Simulation summary

Within r2SCAN+rVV10, ordered Ta$_{0.5}$Nb$_{0.5}$N in P321 is found to have an average DOS within approximately ±0.4 eV of the Fermi level of 0.102 states/eV per atom.

ordered Hf$_{0.5}$Zr$_{0.5}$SnO$_4$ in P$\bar{1}$ (m/n superlattice, m = 1, n = 1) was studied in GGA-PBE, where its computed energy band gap equals 2.7 eV.

Within PBE+D3(BJ), a nanosheet of GaS (two monolayers in the same orientation, sulfur above gallium) is found to have an interlayer binding energy E$_b$ of the two sheets of 0.279 J/m2.

Within GGA-PBE, L12 Ni3Ge in Pm-3m (remark: doubtful) is found to have an average DOS within approximately ±0.4 eV of the Fermi level of 0.592 states/eV per atom.